Compound & Symmetry & Case & Functional & Result \\
\hline
cesium aluminum bismuth hydride CsAlBiH & P3m1 & - & GGA-PBEsol & lowest zone-center optical phonon frequency (negative if imaginary) 57.93 1/cm \\
Al4InN3As2 & R3m & - & r²SCAN & lowest zone-center optical phonon frequency (negative if imaginary) 48.78 1/cm \\
MgAl2TiO6 & R3 & -2.4% uniaxial strain along [0001] & r²SCAN & lowest zone-center optical phonon frequency (negative if imaginary) 259.3 1/cm \\
vacancy-ordered double perovskite Rb2SeBr6 & Fm-3m & - & r²SCAN & lowest zone-center optical phonon frequency (negative if imaginary) 18.08 1/cm \\
lead magnesium tin telluride Pb2MgSnTe4 & R3m & (11-20) biaxial strain, ε = +2% & HSE06 & lowest zone-center optical phonon frequency (negative if imaginary) 30.75 1/cm \\
Ti-Ga compound Ti3Ga5 & Pmmm & - & GGA-PBEsol & lowest zone-center optical phonon frequency (negative if imaginary) 107.7 1/cm \\
VNi6Sn & P4/mmm & - & PET-OMat-S (machine-learned potential) & lowest zone-center optical phonon frequency (negative if imaginary) 115.6 1/cm \\
silver gallium scandium sulfide Ag2GaScS4 & I-4 & - & GGA-PBEsol & lowest zone-center optical phonon frequency (negative if imaginary) 30.34 1/cm; mean electronic dielectric constant ε∞ 7.141; polarization-averaged long-wavelength refractive index 2.672 \\